Within vdW-DF-cx, Ag2Cs4AsSb (No. 38) (remark: doubtful: it includes the strain energy of another functional's geometry) is found to have a ΔEf of -0.40 eV/atom.
GaAl3Mg2O8 (No. 166) was studied in r²SCAN, where its ΔEf equals -3.09 eV/atom.
Ni4ZrMg (No. 216) was studied in BEEF-vdW, where its ΔEf equals -0.41 eV/atom.
Within MS2, TlCaSbCl6 (P312) (remark: doubtful: it includes the strain energy of another functional's geometry) is found to have a ΔEf of -1.49 eV/atom.
Within MACE-MPA-0 (machine-learned potential), Ba3MgRh2O8 (P-3m1) is found to have a ΔEf of -1.82 eV/atom.
Zn2Ag2Ca3P4 (No. 164) was studied in PET-OMat-S (machine-learned potential), where its ΔEf equals -0.71 eV/atom.
Within SCAN, AlB3N3P (No. 38) is found to have a ΔEf of -0.47 eV/atom.
C18H10F2N2S4 (No. 2) was studied in r²SCAN (remark: doubtful: it includes the strain energy of another functional's geometry), where its ΔEf equals -0.10 eV/atom.
Within MS-B86bl, MnNi2Li (Fm-3m) is found to have a ΔEf of -0.05 eV/atom.
Mo3VS7Se (No. 156) was studied in r²SCAN+D3(BJ), where its ΔEf equals -1.03 eV/atom.
Within HSE, HfBi12O20 (No. 197) is found to have a ΔEf of -1.37 eV/atom.
Within SevenNet-l3i5 (machine-learned potential), Al2Ga3N3Sb2 (No. 8) is found to have a ΔEf of -0.21 eV/atom.
Within HSE, ZnAuCsSe2 (No. 67) is found to have a ΔEf of -0.87 eV/atom.
Within PET-MAD-S 1.6 (machine-learned potential), Ba3Zn4Ge2 (C2/m) is found to have a ΔEf of -0.46 eV/atom.
Within r²SCAN, PbAgNi2 (No. 225) is found to have a ΔEf of 0.22 eV/atom.
Within r²SCAN, CuTaSi (No. 194) is found to have a ΔEf of -0.24 eV/atom.